{"formula": "bare Ru(0001)", "case": "surface Ru atom (bonded to 9 Ru, and to O of the adsorbate; level with the adsorbate-free surface's top heavy atom; one of 3 alike) beside the adsorbed product of the step Cu(acac)2 → Cu(acac)* + acac*, coverage 0.99 per nm²", "xc": "r2SCAN+rVV10", "remark": "the product may have lower forms", "d_min(Ru–Ru) [Å]": 2.58, "longest Ru–Ru bond [Å]": 2.77, "Ru(surface)-O(adsorbate) bond distance [Å]": 2.10}